DFT results

CdTaNi2 (space group P4/mmm)
functional: AM05
formation energy: -0.14 eV/atom

YTeF (space group P63/mmc), uniaxial strain ε = +3.6% along [11-20]
functional: SevenNet-0 (machine-learned potential)
volume: 25.2 Å³/atom